Simulation summary

LaFeO2S in P4/mmm | SevenNet-l3i5 (machine-learned potential) | cell volume per atom: 14.8 Å³/atom
MoAg in Cmmm | PBEsol | lattice constant a: 3.350 Å | length of lattice vector b: 4.063 Å | c-axis lattice parameter: 4.635 Å | calculated density: 10.73 g/cc | mean nearest-neighbor separation: 2.633 Å | minimum first-shell distance around Ag: 2.633 Å
In3Ga3Al2As8 in P3m1, +2.4% biaxial strain in the (0001) plane, other dimensions held | optB88-vdW | calculated energy band gap: 0.00 eV
Hf2ZrSe4Te2 in C2/m, +2.4% biaxial strain in the (100) plane | PBE+D3(BJ) | lattice constant a: 14.26 Å | length of lattice vector b: 3.861 Å | c-axis lattice parameter: 9.227 Å | calculated density: 6.975 g/cc | mean nearest-neighbor separation: 2.712 Å | minimum first-shell distance around Hf: 2.654 Å